Calculated properties

bare TiN(100) surface, reaction [C5H8N]* + Ru(tmm)(CO)3 → [C5H8N]Ru(tmm)(CO)2* + CO (Ru(tmm)(CO)3 = tricarbonyl(trimethylenemethane)ruthenium) at a full inhibitor layer of pentanenitrile (bound by BuCN → C5H8N* + ½ H2; 2.8 per nm²), less one molecule per cell,, surface cell area 1.78 nm² by optB88-vdW//r2SCAN+rVV10 (remark: not checked against measurements) => reaction energy (from the separated reactants to the adsorbed products) 0.45 eV, reaction energy (from the separated reactants to the separated products) 0.31 eV
amorphous HfO2 surface bearing 6.7 OH groups per nm², reaction HfCl4 → HfCl3* + Cl* at a full inhibitor layer of 1,2-ethanedithiol (bound by ethanedithiol + OH* → C2H5S2* + H2O; 3.3 per nm²), less one molecule per cell,, 10 Pa gas pressure, 1.19 nm² cell by transition-state theory on rev-vdW-DF2//r2SCAN+rVV10 (remark: not checked against measurements; from a constrained structure, not a true saddle; one patch of a glass that a learned potential made; the inhibitors move aside, over an unknown barrier; the top may be a constrained point on the way into the layer; with estimated vibrations) => log10 of the rate constant of the reaction from the adsorbed state in s⁻¹ (250 °C) 8.4
bare Ru(0001), inhibitor layer of pinacolborane (bound by HBpin → BC6H12O2* + ½ H2), 1.57 nm² cell, 0.6 molecules per nm² by r2SCAN+rVV10 => mean Bader charge of a molecule's largest adsorbed fragment -0.15 e
bare Cu(111), reaction Co(CO)3(NO) → Co(CO)2(NO)* + CO* at a full inhibitor layer of aniline (bound by aniline → C6H6N* + ½ H2; 5.4 per nm²), 1.48 nm² cell by optB88-vdW//r2SCAN+rVV10 (remark: not checked against measurements; a surface atom is drawn up, over an unknown barrier) => reaction energy (from the separated reactants to the adsorbed products) 1.71 eV
amorphous SiO2 surface bearing 4.1 OH groups per nm², reaction O-H* + Ru(EtCp)2 → O-Ru(EtCp)* + EtCpH (Ru(EtCp)2 = bis(ethylcyclopentadienyl)ruthenium) at a full inhibitor layer of (diethylamino)trimethylsilane (bound by SiMe3(NEt2) + H* → SiC3H9* + C4H11N; 2.8 per nm²), less one molecule per cell,, 10 Pa gas pressure, 1.45 nm² cell by transition-state theory on rev-vdW-DF2//r2SCAN+rVV10 (remark: not checked against measurements; one patch of a glass that a learned potential made; the slab has a lower form; with estimated vibrations) => log10 of the rate constant of desorption of the gaseous product in s⁻¹ (250 °C) 11.2